Calculations on an O atom (bonded to 1 In, 1 Ga and 1 Zn; 3.57 Å from the defect) at an O vacancy (charge +2; the missing O was bonded to 2 In and 1 Ga; nearest metals In at 2.6 Å, In at 2.6 Å, Zn at 2.8 Å, In at 2.9 Å and Ga at 3.1 Å) in InGaZnO4 quenched into the amorphous state at 270 K ps⁻¹ with r2SCAN (remark: not checked against measurements; a learned potential made the glass; without the cell's charged background, about 0.2 eV higher per unit of positive charge; with the core hole its sign may differ) yield an initial-state ΔBE(O 1s) vs. the O mean in the defect-free film of 0.56 eV and an initial-state contribution to the O 1s binding energy shift, referenced to the same atom with no defect present of 0.32 eV.